| Formula | Space group | System | Functional | Remark | Result |
|---|---|---|---|---|---|
| Cu8Ni3Co | P-3m1, No. 164 | - | PET-OMat-S (machine-learned potential) | - | elastic Debye temperature 399.2 K |
| AgCNS | R3m | +1.5% uniaxial strain along [1-100] | PBEsol | - | static dielectric constant 6 |
| Ag3PS4 | P-43m | +1% biaxial strain in the (111) plane | HSE06 | without LO-TO splitting | highest zone-center phonon frequency 500 cm⁻¹ |
| Be2SSe | P-4m2, No. 115 | at 8 GPa | HSE06 | - | calculated smallest direct gap 3.433 eV |
| CoZrAs | F-43m, No. 216 | - | PET-OMat-S (machine-learned potential) | - | longitudinal speed of sound in a polycrystal 5.700 km/s; transverse speed of sound in a polycrystal 3.321 km/s; elastic Debye temperature 430.2 K |
| Mg2CdSc6In3 | C2/m | - | LDA | - | volume 21 Å³ per atom |
| CaBa2S3 | P-3m1, No. 164 | - | LDA | - | volume 28 Å³ per atom |
| ScYNa2Se3S | Pm, No. 6 | - | PBEsol | - | bulk modulus 45 GPa |
| Ga2In2PSb3 | P3m1, No. 156 | keeping the In2Ga2AsSb3 lattice | r2SCAN | without LO-TO splitting | highest zone-center phonon frequency 303 cm⁻¹ |
| Ga3Ru2Y | P6/mmm, No. 191 | - | LDA | - | density of states within about 0.2 eV of the Fermi level 1.001 states/eV per atom |
| Ti3Zr3Ge2Sb | P-62m, No. 189 | - | HSE06 | - | density of states within about 0.2 eV of the Fermi level 0.329 states/eV per atom |
| Sn6Si3Ge | R3m, No. 160 | uniaxial strain ∥ [11-20]: +1%, transverse dimensions constant | MACE-MPA-0 (machine-learned potential) | - | energy relative to the unstrained cell 0.676 meV/atom; uniaxial stress, positive in tension 0.735 GPa |